RuCoNiAl3 in P3m1 by PBEsol → density of states N(E) averaged over approximately EF ± 0.4 eV 0.415 states/eV per atom
ordered Ta0.5Nb0.5Tc in Fm-3m by PBE → V/N 16.1 A^3/atom
ordered Sn0.5Si0.5O2 in Cmmm, neutral tin on the silicon site, biaxially strained by +1.5% in the (010) plane (tetragonal {110}), cell of 24 atoms by HSE06@PBE → computed largest energy gap near the Fermi level 3.821 eV, computed highest occupied to lowest unoccupied eigenvalue gap 3.821 eV
HfSSe in P3m1, arsenic on the selenium site (site 2 of 4), doped with 8.33% arsenic by PBE+D3(BJ) → computed highest occupied to lowest unoccupied eigenvalue gap 0.000 eV
titanium(III) nitride, (001) slab, thickness t = 10.6 Å by PBE → specific surface energy 1.23 J/m²
SnPtS2Se2 in P3m1, antimony on the tin site, 1 out of 4 by PBE+D3(BJ) → substitution energy 0.84 eV
antimonic oxide in C2/c, arsenic on the antimony site, 1 out of 8 by r2SCAN → lattice constant a 12.62 Å, lattice constant b 4.796 Å, lattice parameter c 5.389 Å, mean dopant-site bond length (CN = 6) 1.912 Å, volumetric strain based on volume per atom -1.860 %
GeSi11 in P3m1, neutral germanium self-interstitial, Si-rich environment, 36 atoms per supercell by r2SCAN (remark: doubtful: it includes the strain energy of another functional's geometry) → formation enthalpy 3.31 eV
TaNb2N3 in Cm, hafnium on the niobium site (site 1 of 4), 1 out of 12 by PBEsol (remark: doubtful) → computed largest energy gap near the Fermi level 0.489 eV
ordered SnS1.5Se0.5 in R-3m by PBE → formation energy from the elements -0.45 eV/atom
indium monophosphide, (110) slab, thickness t = 6.3 Å by PBE → ionization potential 5.22 eV; vs experiment: ionisation energy = 5.69 eV (zincblende, (110) face, 300 K, photoemission)
Sc4InN5 in R-3m, Ca substituting for Sc (site 2 of 2), 8.33% Ca by optB88-vdW → computed largest energy gap near the Fermi level 0.641 eV, computed highest occupied to lowest unoccupied eigenvalue gap 0.000 eV